- RbNpVO₆ (space group #5): r2SCAN+U site-resolved magnetic moment (Np) 0.81 μB
- Fr₃MoF₆ (space group #225): r2SCAN+U site-resolved magnetic moment (Mo) 1.75 μB, site-resolved magnetic moment (F) 0.03 μB
- Ru₄Zn₂SnGe (space group #123): DFT (r2SCAN) site-resolved magnetic moment (Ru) 0.25 μB
- HfMnAl₂ (space group #63): DFT (r2SCAN) site-resolved magnetic moment (Hf) -0.19 μB, site-resolved magnetic moment (Mn) 3.12 μB
- Rb₃K₂PuO₆ (space group #12): DFT (r2SCAN) site-resolved magnetic moment (Pu) 1.21 μB
- Rb2NbCl6 (space group Fm-3m): r2SCAN+rVV10 site-resolved magnetic moment (Nb) 0.63 μB
- PaNiRh₂ (space group #123): DFT (r2SCAN) site-resolved magnetic moment (Pa) -0.07 μB, site-resolved magnetic moment (Ni) 0.29 μB, site-resolved magnetic moment (Rh) 0.10 μB
- CaNp(PO₄)₂ (space group #5): r2SCAN+U site-resolved magnetic moment (Np) 2.68 μB
- Fr₂AgPuBr₆ (space group #225): r2SCAN+rVV10 site-resolved magnetic moment (Pu) 4.79 μB
- Rh₃Pd₂Pt₃ (space group #12): DFT (r2SCAN) site-resolved magnetic moment (Pd) 0.34 μB
- NbFe₆Al₆ (space group #71): DFT (r2SCAN) site-resolved magnetic moment (Nb) 0.16 μB
- CrHfSe₄ (space group #10): r2SCAN+rVV10 site-resolved magnetic moment (Cr) 2.73 μB
- Ba2ZnGeN (space group P21/m): r2SCAN+rVV10 site-resolved magnetic moment (Ge) 0.09 μB, site-resolved magnetic moment (N) 0.05 μB
- Li₄CrSnO₆ (space group #5): r2SCAN+U site-resolved magnetic moment (Cr) 1.69 μB
- RbK₂TiBr₆ (space group #1): r2SCAN+U+rVV10 site-resolved magnetic moment (Ti) 0.89 μB
- Au₂NpBr₆ (space group #15): r2SCAN+rVV10 site-resolved magnetic moment (Np) 2.95 μB